Computed values

compound  symmetry  system  functional  remark  result
TiCuO2  #63  -  r2SCAN+U  -  magnetic moment 0.00 μB per atom
TiTa2Cr6  I41/amd  -  DFT-r2SCAN  -  bulk elastic modulus 245 GPa
MgNiAl5  P2/m  -  DFT-r2SCAN  -  enthalpy of formation -0.22 eV per atom
In4(C4H10S)F12·H2O  #1  -  DFT-r2SCAN  -  shear modulus G 19 GPa; modulus of elasticity 50 GPa
CrMo2V  #129  no spin  DFT-r2SCAN  -  enthalpy of formation 0.03 eV per atom
NiY3BS7  #173  -  DFT-r2SCAN  -  calculated density 4.06 g cm⁻³; signed distance to the hull of all other phases (positive above) 7 meV atom⁻¹; atomisation energy per atom 5.34 eV per atom
GaSe (gallium selenide)  #58  (100) facet  r2SCAN+rVV10  perhaps lowered by a distortion  surface energy γ 0.38 J m-2
NbAlPtO6  #60  -  DFT-r2SCAN  -  calculated density 7.36 g cm⁻³; signed distance to the hull of all other phases (positive above) 16 meV atom⁻¹; atomisation energy per atom 5.89 eV per atom
Bi2Te  #164  -  r2SCAN+rVV10  -  shear modulus G 20 GPa; modulus of elasticity 50 GPa
ZnRb3SbSe  #160  -  DFT-r2SCAN  -  calculated density 3.35 g cm⁻³; signed distance to the hull of all other phases (positive above) 109 meV atom⁻¹; atomisation energy per atom 2.24 eV per atom
Fe2ScGeC  #63  -  DFT-PBEsol  -  bulk elastic modulus 176 GPa
Sn2AgCs  #227  -  DFT-r2SCAN  -  volume 36.4 Å³/atom
InVO4 (indium vanadate)  #63  -  r2SCAN+rVV10  -  shear modulus G 45 GPa; modulus of elasticity 116 GPa
Mg4Na  #147  -  DFT-r2SCAN  -  calculated density 1.59 g cm⁻³; signed distance to the hull of all other phases (positive above) 20 meV atom⁻¹; atomisation energy per atom 1.56 eV per atom; DOS at the Fermi level 0.39 per eV per atom
Sn2RhRu3Fe2  #224  -  DFT-r2SCAN  -  enthalpy of formation -0.20 eV per atom
Sc2BiSe5  #15  -  r2SCAN+rVV10  -  calculated density 5.48 g cm⁻³; signed distance to the hull of all other phases (positive above) 38 meV atom⁻¹; atomisation energy per atom 4.40 eV per atom
BaSi6N8  #44  -  derived from diffusion Monte Carlo on cohesion (with LDA's fixed nodes) and from the RPA on formation and cohesion (on r2SCAN's orbitals)  -  RPA underestimation of the cohesive energy 0.24 eV per atom
CmSeI  #59  -  DFT-HSE06  -  computed band gap Eg 3.08 eV
ordered In0.25Al0.75N  #31  -  DFT-r2SCAN  -  enthalpy of formation -1.23 eV per atom
IrO3 (iridium trioxide)  #227  (211) facet  DFT-r2SCAN  -  surface energy γ 0.64 J m-2
Pb2S  P-3m1  -  r2SCAN+rVV10  -  enthalpy of formation -0.23 eV per atom
TiGeMoO6  #31  -  r2SCAN+U  -  computed band gap Eg 0.68 eV
(110) TiK2As2 surface  #72  -  DFT-r2SCAN  -  surface energy γ 0.27 J m-2
CuNiO3  R3c  -  DFT-r2SCAN  -  shear modulus G 100 GPa; modulus of elasticity 261 GPa